{"compound": "α-molybdenum disilicide", "space_group": "I4/mmm", "system": "(001) facet, film thickness 15.6 Å", "method": "PBEsol", "surface energy [J/m²]": 2.6}